Computed values

ordered Ag2Te0.5S2.5 [I4/m, No. 87] | WC | formation energy: 0.0 eV/atom
MgLaInSiO6 [I-4, No. 82] | RPA@r2SCAN | formation energy: -2.8 eV/atom
Ni5Cu [P-6m2, No. 187] | GAM (remark: doubtful: it includes the strain energy of another functional's geometry) | formation energy: 0.1 eV/atom
Hg3SSe2 [Cmc2_1, No. 36] | SOGGA | formation energy: -0.2 eV/atom
monoclinic Cu2SiS3 | LDA (remark: doubtful: it includes the strain energy of another functional's geometry) | formation energy: -0.5 eV/atom
Sc4TaP4N [Immm, No. 71] | MACE-MPA-0 (machine-learned potential) | formation energy: -1.3 eV/atom
HfZr3Mn4Rh4Ge4 [P-43m, No. 215] | PBEsol | formation energy: -0.5 eV/atom
SnWMoS6 [Cm, No. 8], two-dimensional crystal, layer number N = 1 | rVV10 | formation energy: -0.5 eV/atom
CsCuO [I4/mmm] | r2SCAN | formation energy: -1.1 eV/atom
Ca3Cu7MgZn [R-3m] | PET-OMAD-S (machine-learned potential) | formation energy: -0.1 eV/atom
Sc8Rh4Co2NiPd [P2/m] | r2SCAN | formation energy: -0.8 eV/atom
ScNbGe [P4/nmm] | SCAN+rVV10 (remark: doubtful: it includes the strain energy of another functional's geometry) | formation energy: -0.7 eV/atom
La3B4 [Immm] | PBEsol | formation energy: -0.3 eV/atom
ZrMnZnCu3 [R3m, No. 160] | PET-OMat-S (machine-learned potential) | formation energy: -0.1 eV/atom
Y3Pd2Ga3Ge [P-62m] | PBEsol | formation energy: -0.8 eV/atom
PdNi2P [Cmcm, No. 63] | r2SCAN+rVV10 | formation energy: -0.5 eV/atom
Y4InSe3 [I4/mmm, No. 139] | r2SCAN+D3(BJ) | formation energy: -1.7 eV/atom
La2Ru2Ir2AsP3 [C2] | rVV10+SOC | formation energy: -0.9 eV/atom
Fe2Ga2S5 [P-3m1, No. 164], two-dimensional crystal, layer number N = 1 | r2SCAN (remark: not the ground state; doubtful: it includes the strain energy of another functional's geometry) | formation energy: -0.6 eV/atom
CoGeTe [Pbca, No. 61] | r2SCAN+rVV10 | formation energy: -0.2 eV/atom
Hf6CuTe2 [P-62m, No. 189] | vdW-DF3-opt1 (remark: doubtful: it includes the strain energy of another functional's geometry) | formation energy: -0.4 eV/atom
ScFe2Pt9 [P4/mmm, No. 123] | PBEsol (remark: not the ground state) | formation energy: -0.5 eV/atom
Ba2SnTe3 [C2/c] | PBEsol | formation energy: -1.2 eV/atom
TaRh3 [P6_3/mmc, No. 194] | r2SCAN | formation energy: -0.6 eV/atom
Ca2Cu3 [P-3m1] | LDA (remark: doubtful: it includes the strain energy of another functional's geometry) | formation energy: -0.1 eV/atom
K2CdGeO4 [I-4] | HSE06 | formation energy: -1.6 eV/atom
Zn3CoTe4O12 [P-1, No. 2] | N12 | formation energy: -1.1 eV/atom
Ca2MnBiO6 [C2/m, No. 12] | PBEsol (remark: not the ground state) | formation energy: -2.1 eV/atom
Ir4Rh4Zn4Al3In [P-42m, No. 111] | MACE-MPA-0 (machine-learned potential) | formation energy: -0.6 eV/atom
Ba6Os2N6O [R-3, No. 148] | HSE06 | formation energy: -0.8 eV/atom
AlSiO3 [P-31m, No. 162] | rev-vdW-DF2 (remark: doubtful: it includes the strain energy of another functional's geometry) | formation energy: -2.9 eV/atom
Nb2WSi6 [C222, No. 21] | PBEsol | formation energy: -0.6 eV/atom